Calculated properties

formula	symmetry	theory	result
YAlSi	Cmcm, no. 63	DFT-PBEsol	thermal pressure coefficient at room temperature (PBEsol) 3.05 MPa/K
ordered K0.5Na0.5CaCl3	R3, no. 146	r²SCAN, an upper bound	E_nonpolar − E_polar 19.5 meV/atom; polarization switching barrier 19.5 meV/atom